First-principles data

formula; space group; functional; remark; structural energy difference relative to the P42/nmc form [meV/atom]
ZrS₂; Fm3̄m; AM05; doubtful: it includes the strain energy of another functional's geometry; 55.63
ZrSe₂; P2₁/c; DFT-r2SCAN; doubtful: it includes the strain energy of another functional's geometry; -182.1